We ran DD-PBE0 on HSE06 geometries on an yttrium–titanium defect pair (Y(Hf)–Ti(Hf)) in m-HfO2 (charge 0, spin 1/2, about C1 symmetry, nucleus: Ti with 6 O at 1.84 to 2.15 Å, part of the defect, 2.79 Å from the atom with the most spin) (remark: transition-metal guests' couplings missed their lab check; a lower, rearranged state exists) and found that its ⁴⁷Ti Fermi contact term a_iso is 1.42 MHz and its A_dip(⁴⁷Ti) (A∥ = A_iso + 2A_dip) is 0.08 MHz.
When osmium replacing titanium in rutile (TiO2) (charge -1, spin 1/2, about C2h symmetry, nucleus: Ti with 6 O at 1.93 to 2.03 Å, 3.58 Å from the atom with the most spin, mean of 4 alike) is calculated with DD-PBE0 on HSE06 geometries (remark: hardly checked against measurements for such a metal), the ⁴⁷Ti Fermi contact term a_iso is 0.35 MHz and the A_dip(⁴⁷Ti) (A∥ = A_iso + 2A_dip) is 0.30 MHz.